| Compound | Space group | System | Functional | Remark | Result |
|---|---|---|---|---|---|
| anatase hafnia | - | - | LDA | doubtful: it includes the strain energy of another functional's geometry | relative energy (fluorite-type polymorph taken as zero) 16.00 meV atom⁻¹ |
| NbWS₂Se₂ | P3m1, #156 | biaxial ε∥ = +3%, (0001) plane | LDA | - | density of states within about 0.2 eV of the Fermi energy 0.501 states/eV per atom |
| Ga₅AlP₄As₂ | P3m1, #156 | uniaxial [112̄0] strain of -1.6% | WC | doubtful: the result may have an error that comes from the set-up or the analysis | conduction-band effective mass 0.22 m₀ |
| GdPtHgCd | F4̄3m, #216 | - | GGA-PBE | - | cell volume per atom 21.8 Å^3/atom |
| TiAl₃C₃ | P6₃/mmc, #194 | biaxial ε∥ = -1%, (0001) plane | GGA-PBE | doubtful: the average over energy may be far from the value at the Fermi level itself, and can even change the other way | density of states within about 0.4 eV of the Fermi energy 0.214 states/eV per atom |
| Li₂Ca₄AgCd | R3̄m, #166 | - | GGA-PBE | - | min. optical phonon freq. at Γ (imag. as negative) 55.72 cm^-1 |
| Ca3Cu2O4Cl2 | I4/mmm | -0.5% biaxial strain in the (001) plane | GGA-PBEsol | - | strain energy per atom 0.645 meV atom⁻¹; avg. in-plane stress (+ = tension) -1.535 GPa |
| YCu₂Er | Fm3̄m, #225 | constrained to the YCu₂In lattice | SevenNet-l3i5 (machine-learned potential) | - | longitudinal wave velocity of the polycrystalline aggregate 4.285 km/s; transverse sound velocity vt of the polycrystalline aggregate 1.905 km/s; Debye temperature (elastic) 242.6 K |
| In₃Ga₅Te₃Se₅ | P3m1, #156 | biaxial ε∥ = +1.6%, (112̄0) plane | r2SCAN+D3(BJ) | - | strain energy per atom 2.198 meV atom⁻¹; avg. in-plane stress (+ = tension) 0.876 GPa |
| YAlO₃ (yttrium orthoaluminate) | R32, #155 | biaxial ε∥ = -1%, (0001) plane | r²SCAN | - | calculated VBM–CBM gap 5.04 eV |
| SnSi₃O₈ | C2, #5 | biaxial ε∥ = -3.6%, (001) plane | GGA-PBEsol | - | first-shell Sn bond distance (max.) 1.955 angstrom; relative change in the (001) interplanar spacing 0.196 % |
| Al3GaO6 | R3 | - | GGA-PBEsol | - | min. optical phonon freq. at Γ (imag. as negative) 213.6 cm^-1; mean high-frequency relative permittivity 3.519; static refractive index n(0) averaged over directions 1.876; birefringence (ne − no) -0.017 |
| HfPt₇Si₈ | Pm, #6 | - | r²SCAN | - | heat of formation -0.64 eV per atom |
| W₇Mo | P4̄m2, #115 | uniaxial [001] strain of +1.6% | EAM (force field) | - | cell volume per atom 16.8 Å^3/atom |
| CdZn2Te3 | P3m1 | -2% uniaxial strain along [1-100] | GGA-PBE | - | reciprocal of the direction-averaged inverse hole effective mass 0.180 m₀; strain energy per atom 1.962 meV atom⁻¹; σ (uniaxial, tension positive) -0.988 GPa |
| W2Se3Te | - | sheet, +2% biaxial strain in its plane | HSE06 | doubtful | electron affinity (EA) 3.98 eV |